- amorphous In-Ga oxide (In:Ga = 1:5), O atom (of those within 4 Å) whose 1s level changes most at interstitial H (charge -1): r2SCAN meta-GGA (remark: such values missed their lab check; a learned potential made the glass; some sites include a lasting rearrangement of the glass; most sites probably have a lower form) average absolute ¹⁷O quadrupole coupling constant C_Q for 32 sites 5.04 MHz, ¹⁷O C_Q magnitude (min of 32 sites) 2.29 MHz, max abs(C_Q) of ¹⁷O over 32 sites 6.78 MHz, variability (1 SD) in the magnitude of the ¹⁷O QCC (C_Q) across 32 sites 1.19 MHz, ¹⁷O NQCC magnitude abs(C_Q), averaged over the 14 sites where it is bonded to 3 Ga 5.44 MHz, average magnitude of C_Q = e²qQ/h for ¹⁷O over the 3 sites with a bonding environment of 2 In and 1 Ga 4.88 MHz